Calculated properties

1. reaction of GeH(SiH3)2–SiH3 (model compound for SiGe) with HF and the H3O⁺ ion that cleaves the Ge–Si linkage in water, 3 explicit H2O added, c(etchant) = 1 mol/L, etchant parts already associated, dissociative: PBE0-D3(BJ)/SMD//B3LYP-D4 (remark: this method missed its lab check; the change with temperature is unreliable; ωB97M-V's barriers for Ge and SiGe are far above those from measured etch rates) log10 k (Eyring, per bond, k in s⁻¹, 80 °C, 1 M preassociated etchant) -16.2
2. Ir(cycloocta-1,5-diene)(C5H5)_ads → Ir(cyclo[CCH2CH2CHCHCH2CH2CH])(C5H5)_ads + H_ads on the (211) facet of iridium, cod: 1,5-cyclooctadiene: harmonic transition-state theory on rev-vdW-DF2 (remark: this method missed its lab check on barriers; an adsorbate's ring lies on the surface, and has nearly left its metal; the barrier may be far too high, as the path may not begin at the reactant's lowest pose) log10(kf/s⁻¹) at 200 °C 3.0, log10(kf/s⁻¹) at 300 °C 4.7, log10(kf/s⁻¹) at 400 °C 6.0
3. cubic BN (F-43m) containing 5.3×10²¹ cm⁻³ substitutional Be on B sites (6.25% site fraction), periodic neutral impurities, r2SCAN lattice of the undoped host, spin-orbit coupling neglected: LAK on r2SCAN geometries (remark: not checked against measurements; the Fermi level is uncertain) Fermi level position below the valence band maximum 0.447 eV, EC − EF 5.971 eV
4. cyclo[CCCHCHCHCH]* → cyclo[CCCCHCHCH]* + H* on Si/Ti-terminated Ti5Si3(0001): harmonic transition-state theory on RPBE//rev-vdW-DF2 (remark: the program warned about an electronic state) log10(kf/s⁻¹) at 200 °C -3.9, log10(kf/s⁻¹) at 300 °C -1.0, log10(kf/s⁻¹) at 400 °C 1.0, 300 °C reverse rate constant per site at unit coverages, log10(k/s⁻¹) -3.7
5. the aqueous oxidation of the Si-Ge bond of SiH2(OH)-GeH3 (a cluster model of SiGe) by H2O2 with HCl, 3 further explicit waters, etchant at 1 mol/L, its parts already together, multistep oxidation: PBE0-D3(BJ)/SMD//B3LYP-D4 (remark: this method missed its lab check) G_rel of the reactant complex (RC) at 25 °C, with the infinitely separated reactants set to zero 14.5 kJ mol⁻¹, ΔG‡(TS1) relative to separated reactants (Si–O formation + 2 H transfers, 25 °C) 49.4 kJ mol⁻¹, Gibbs free energy change for forming the intermediate adduct from the separated reactants at 25 °C 40.7 kJ mol⁻¹, Gibbs free energy of TS2 relative to the free reactants at 25 °C (Ge–O forms, Si–Ge breaks, O–O breaks and 2 H transfers) 70.3 kJ mol⁻¹, Gibbs free energy of the product complex relative to the separated reactants at 25 °C -438.0 kJ mol⁻¹
6. subsurface P_i in IrSi(011) (Si termination), cell convention b < a < c, P, 1.3 nm⁻², most stable site with depth d ≤ 2.15 Å: rev-vdW-DF2 (remark: a host atom moved far off its site; metastable, as a structure with a displaced host atom lies over 1 eV lower) frequency ν of the softest of the three localized P modes with the host held fixed 280 1/cm, P local vibrational mode (LVM) frequency, middle of three, host frozen 331 1/cm, highest of the three vibrational frequencies of P (host atoms fixed) 455 1/cm
7. sinoite (disilicon dinitride oxide), vanadium substituting for silicon, charge -2, spin 3/2, about C1 symmetry, nucleus: Si with 1 O at 1.64 Å and 3 N at 1.65 to 1.75 Å, 3.1 Å from the atom with the most spin: HSE06 (remark: the isotropic part lacks core polarization) isotropic hyperfine interaction with the ²⁹Si nucleus -9.15 MHz, ²⁹Si anisotropic hyperfine parameter b (with A∥ = a + 2b) -0.59 MHz
8. HfZrO4 [Pc], W on Hf's site next to interstitial H, net spin 1 μB at charge +2 and 2 μB at charge +1, in a metastable form at charge +2: HSE06 (remark: the pair isn't bound at some charges; the host also self-traps holes; such energies were too low in their lab check) photon energy of vertical emission on hole capture at charge +1, if radiative 2.18 eV, vertical absorption energy for exciting a valence band electron to the defect at charge +2 3.94 eV
9. gaseous S(NEt2)2, name: bis(diethylamido)sulfur: G0W0@ωB97X-D3(BJ)//ωB97X-D3(BJ) (remark: not checked against measurements) binding energy of occupied level 24, counted from the highest, with levels of like energy grouped 27.7 eV, binding energy of occupied level 25, counted from the highest, with levels of like energy grouped 28.8 eV
10. reaction Ru(CH3)Cp(CO)2* + H* → Ru(CH3)(CO)2* + CpH* on Ru(0001): harmonic transition-state theory on r2SCAN+rVV10//rev-vdW-DF2 (remark: the same calculation in rev-vdW-DF2 missed its lab check on barriers; a ligand is bound by another atom than usual; only an estimate, as no saddle converged) 300 °C reverse rate constant per site at unit coverages, log10(k/s⁻¹) 1.4
11. rutile titanium dioxide, mercury substituting for titanium (Hg_Ti), spin magnetic moments of 0 and 1 μB in charge states +2 and +1, respectively: HSE06 (remark: one charge is never the lowest (negative U); depends on the cell's size; such values missed their lab check) Franck–Condon shift dFC in charge state +2, from the geometry of charge state +1 0.94 eV, Huang–Rhys factor in charge state +2, starting from the geometry of charge state +1 20, effective mode energy in charge state +2, one-dimensional +2/+1 configuration coordinate 40 meV, Franck–Condon shift dFC in charge state +1, from the geometry of charge state +2 1.08 eV, Huang–Rhys factor in charge state +1, starting from the geometry of charge state +2 23, effective mode energy in charge state +1, one-dimensional +2/+1 configuration coordinate 41 meV
12. Si(SiH3)F2-SiH3 + HO2⁻ reaction in water (Si–Si bond oxidation, silicon cluster model), multistep oxidation in 1 M etchant with 4 extra explicit solvent waters: ωB97M-V/C-PCM//B3LYP-D4 (remark: this method missed its lab check; a deeper minimum may come first, from which it would be higher) Gibbs free energy barrier at 25 °C (largest rise from the reactants or any preceding minimum) 35.2 kJ mol⁻¹, log10 of the Eyring rate constant per bond (s⁻¹) at 25 °C and 1 M etchant 6.6